Simulation summary

We ran r²SCAN+rVV10 on SO2 adsorbed on Ru(0001), with a full layer of H in fcc hollows (coverage 0.99 per nm², intact) (remark: not checked against measurements; a bond of the surface opens) and found that its electronic adsorption energy ΔE_ads, exothermic negative is -0.84 eV.